Simulation summary

With r²SCAN+D3(BJ), we obtain for C6H11NSe5 in P1 a theoretical Eg^dir of 1.655 eV. With HSE06+D3, we obtain for trigonal Sn₂PtS₃Se₃ in P3m1, No. 156 (biaxial ε∥ = -0.8%, (0001) plane) a theoretical Eg^dir of 1.948 eV, a ΔE vs. the undeformed cell of 1.582 meV per atom and a mean biaxial stress (tension positive) of -1.362 GPa. Calculations on orthorhombic Al₃N₂P in Cmc2₁, No. 36 (keeping the Ga₃N₂P lattice) with HSE06 yield a theoretical Eg^dir of 3.666 eV. Calculations on Zn5STe4 in Imm2 with LDA yield a theoretical Eg^dir of 0.902 eV. Calculations on tetragonal BeCd₃Te₄ in I4̄2m, No. 121 with LC-ωPBE yield a theoretical Eg^dir of 6.373 eV. With LDA, we obtain for o-HfO₂ in Pca2₁, No. 29 a theoretical Eg^dir of 4.628 eV. Measurements on HfO2 (phase not stated) find a smallest direct gap of 5.9 eV. Calculations on rhombohedral SnS₂ in R3̄m, No. 166 (+2.4% [11̄00] uniaxial strain) with r2SCAN yield a theoretical Eg^dir of 1.688 eV. As measured, unstrained SnS2 (CdI2 type (C6), P-3m1) has a smallest direct gap of 2.88 eV (direct transition, optical absorption). With HSE06, we obtain for rhombohedral GeSnSTe in R3m, No. 160 (applied [112̄0]–[0001] shear of +5.4%) a theoretical Eg^dir of 0.506 eV, a ΔE vs. the undeformed cell of 6.673 meV per atom and a tangential stress of 1.648 GPa. Calculations on orthorhombic CaMgTi₄O₁₀ in Amm2, No. 38 (-1% [001] uniaxial strain) with DD-r²SCANH yield a theoretical Eg^dir of 6.161 eV. Calculations on SnPt2S3Se3 in P3m1 with rVV10 yield a theoretical Eg^dir of 0.746 eV. With HSE06, we obtain for tetragonal BaMoS₄ in I4₁/a, No. 88 a theoretical Eg^dir of 1.964 eV. With r²SCAN+D3(BJ), we obtain for Sn3Si2GeN8 in Cm a theoretical Eg^dir of 1.668 eV. Calculations on monoclinic Bi₃SbSeTe₅ in Pm, No. 6 (biaxial ε∥ = +1%, (001) plane) with HSE06+D3 yield a theoretical Eg^dir of 0.509 eV, a ΔE vs. the undeformed cell of 1.819 meV per atom and a mean biaxial stress (tension positive) of 0.681 GPa. With TASK, we obtain for rhombohedral Ba₃Be₃As₂PH₃ in R3, No. 146 a theoretical Eg^dir of 2.880 eV. Calculations on trigonal Ga₂PAs in P3m1, No. 156 with PBEsol+D3 yield a theoretical Eg^dir of 0.804 eV. When GaP0.5As0.5 (alloy, F-43m) is measured, the smallest direct gap is 2.04 eV (polycrystal, 1e+17 carriers per cm³, 300 K, electroreflectance). Calculations on orthorhombic CaZrSe₃ in Pnma, No. 62 (keeping the SrZrSe₃ lattice) with HSE06 yield a theoretical Eg^dir of 1.247 eV. Calculations on HfZrO4 in I41/a with HSE06@PBE yield a theoretical Eg^dir of 6.277 eV. Calculations on tetragonal Hf₂Pd₂GaBi in P4̄m2, No. 115 with GW (G0W0@HSE06) yield a theoretical Eg^dir of 0.561 eV. With r²SCAN+D4, we obtain for triclinic C₆H₅IN₂ in P1̄, No. 2 a theoretical Eg^dir of 1.509 eV. With TPSSh, we obtain for MgHgTe2 in Pmn21 (+1.5% uniaxial strain along [010], other dimensions held) a theoretical Eg^dir of 1.227 eV. With HSE06@PBE, we obtain for Pb2ZnWO6 in Fm-3m a theoretical Eg^dir of 3.850 eV. With PBEsol, we obtain for monoclinic CaH₄O₂Br₂ in C2/m, No. 12 a theoretical Eg^dir of 4.914 eV. Calculations on tetragonal CS₂ in P4₂/mnm, No. 136 with DD-r²SCANH yield a theoretical Eg^dir of 5.781 eV. Calculations on rhombohedral SrLaPSe in R3m, No. 160 with HSE06 yield a theoretical Eg^dir of 1.883 eV and a harmonic mean of the directional hole effective masses of 0.618 m_0.